Calculated properties

According to r2SCAN+rVV10, SnCl4·5H2O [C2/c] has a shear modulus of 7.9 GPa, a Young's modulus of 20.7 GPa, a Poisson ratio of 0.32, a density of 2.38 g/cm³, a hydrostatic bulk modulus of 18.5 GPa and a universal anisotropy index of 1.3. In the lab, it shows a density of 2.2 g/cm³ (monoclinic).
According to r2SCAN with spin–orbit coupling, rhombohedral Ca2SbAt [R-3m, No. 166] has a valence spin splitting of 0.00 meV, a valence spin splitting coefficient α of 0.00 eV Å, a conduction spin splitting of 0.00 meV and a conduction spin splitting coefficient α of 0.00 eV Å.
According to DFT-r2SCAN, orthorhombic ZrNbAl2 [Pnma, No. 62] has an elastic constant (C44) of 103 GPa, an elastic constant (C55) of 76.4 GPa and an elastic constant (C66) of 98.1 GPa.
At the r2SCAN+U level, Tutton salt K2Co(SeO4)2·6H2O shows a shear modulus of 10.7 GPa, a Young's modulus of 28.3 GPa, a Poisson ratio of 0.32, a density of 2.57 g/cm³, a hydrostatic bulk modulus of 26.4 GPa and a universal anisotropy index of 0.39. When it is measured, the density is 2.51 g/cm³ (monoclinic).